formula & symmetry & system & functional & surface energy [J/m2] \\
\hline
monoclinic W$_{2}$SnCaO$_{8}$ & No. 5 & (011) face & r2SCAN+U & 0.3 \\